First-principles data

When P [Cmce] (black-phosphorus-type structure, axes a < c < b, in tension along [100], other stresses relaxed) is calculated with optB88-vdW (remark: not checked against measurements; in r2SCAN+rVV10 an instability sets in before the peak), the engineering tensile strain at the peak stress is 25 %.
When orthorhombic HfSi2 [Cmcm] (C49 structure with c < a < b, stretched along [010], all other stresses fully relaxed) is calculated with RPBE (remark: not checked against measurements), the engineering tensile strain at the peak stress is 20 %.
We ran RPBE on BaF2 [Fm-3m] (fluorite-type structure, in tension along [100], other stresses relaxed) (remark: not checked against measurements; in r2SCAN an instability sets in before the peak) and found that its engineering tensile strain at the peak stress is 47.5 %.
We ran GGA-PBEsol on cubic AlNi [Pm-3m] (stretched along [210], otherwise unconstrained) (remark: not checked against measurements; in r2SCAN an instability sets in before the peak) and found that its engineering tensile strain at the peak stress is 40 %.